1. Ba2SrO3 [Cmcm], at 1.5 GPa: DFT (r2SCAN) longest O–neighbour distance in the first coordination sphere 2.788 Å, relative volume change -1.838 %
2. B-tantala, -0.5% biaxial strain in the (001) plane: DFT (r2SCAN) longest O–neighbour distance in the first coordination sphere 2.162 Å, lattice strain perpendicular to the (001) planes 0.393 %
3. α-PbO2-type SnO2 [Pbcn], +0.8% biaxial strain in the (001) plane: DFT (r2SCAN) longest O–neighbour distance in the first coordination sphere 2.120 Å, lattice strain perpendicular to the (001) planes -0.658 %
4. scandium aluminate [P2_1/m], -3% biaxial strain in the (100) plane: DFT (r2SCAN) longest O–neighbour distance in the first coordination sphere 2.155 Å, lattice strain perpendicular to the (100) planes 3.057 %